{"compound": "CdZnS2", "space_group": "Pna21", "method": "r2SCAN", "elastic constant C44 [GPa]": 21.6, "elastic constant C55 [GPa]": 20.4, "elastic constant C66 [GPa]": 24.2}
{"compound": "CsNpS3", "space_group": "Pm-3m", "method": "r²SCAN+rVV10", "magnetisation μ0M [T]": 0.16, "DOS spin polarization at EF [%]": 100}
{"compound": "CsV2P5O16", "space_group": "Pc", "method": "r²SCAN+U shifted to the HSE06 gap", "photon energy hν at the 1 per micron onset of direct absorption [eV]": 3.41, "computed absorption onset energy minus bandgap [eV]": 0.11, "photon energy hν at the 10 per micron onset of direct absorption [eV]": 5.69, "direct-transition absorption coefficient α(589 nm) [per μm]": 0.00, "ideal solar cell efficiency η (thickness L = 0.5 μm, direct absorption) [%]": 1.4}
{"compound": "Tl4SrZn3F12", "space_group": "Im-3m", "method": "r2SCAN", "Bader partial charge averaged over Tl sites [e]": 0.88, "Bader partial charge averaged over Sr sites [e]": 1.68, "Bader partial charge averaged over Zn sites [e]": 1.51, "Bader partial charge averaged over F sites [e]": -0.81}
{"compound": "CaAg4Zn2Al", "space_group": "R-3m", "method": "r2SCAN", "dNN(Ag–Al) [Å]": 2.56, "dNN(Ag–Zn) [Å]": 2.64, "dNN(Ca–Ag) [Å]": 3.11}
{"compound": "ZrRh4Zn2Ge", "space_group": "P4/mmm", "method": "r2SCAN", "PDOS(EF) of zirconium 4d orbitals per eV per atom of Zr": 0.18, "PDOS(EF) of rhodium 4d orbitals per eV per atom of Rh": 0.20, "PDOS(EF) of zinc 3d orbitals per eV per atom of Zn": 0.005, "PDOS(EF) of germanium 4s orbitals per eV per atom of Ge": 0.071, "PDOS(EF) of germanium 4p orbitals per eV per atom of Ge": 0.15}
{"compound": "Cs4MnS4", "space_group": "P42/nmc", "method": "r²SCAN+rVV10", "formation energy per atom [eV atom⁻¹]": -1.22}
{"compound": "La10Sn3As3", "space_group": "P-62m", "method": "r2SCAN", "mean La Bader volume [Å³]": 27.6, "mean Sn Bader volume [Å³]": 40.5, "mean As Bader volume [Å³]": 34.4}